monoclinic Ir1 La8 Pt2 Ru1 [P2/m, No. 10]
functional: r²SCAN
states at Fermi level with spin-orbit coupling: 0.82 per eV per atom
cohesive energy with spin-orbit coupling: 5.11 eV/atom

tetragonal Ir4 Ni5 [I4/mmm, No. 139]
functional: r²SCAN
states at Fermi level with spin-orbit coupling: 1.27 per eV per atom
cohesive energy with spin-orbit coupling: 5.33 eV/atom

rhombohedral Au [R-3m, No. 166]
functional: r²SCAN
states at Fermi level with spin-orbit coupling: 0.28 per eV per atom

YMgSn3 [Pbcm]
functional: r²SCAN
states at Fermi level with spin-orbit coupling: 0.43 per eV per atom

orthorhombic Mg1 Ni6 Sb1 [Pmm2, No. 25]
functional: r²SCAN
states at Fermi level with spin-orbit coupling: 0.68 per eV per atom

orthorhombic As1 Ni4 Sb1 [Imma, No. 74]
functional: r²SCAN
states at Fermi level with spin-orbit coupling: 0.62 per eV per atom

triclinic S24 Ta14 Zn3 [P1, No. 1]
functional: r²SCAN
states at Fermi level with spin-orbit coupling: 0.04 per eV per atom
cohesive energy with spin-orbit coupling: 5.56 eV/atom

HfMoAl6 [P4/mmm]
functional: r²SCAN
states at Fermi level with spin-orbit coupling: 0.29 per eV per atom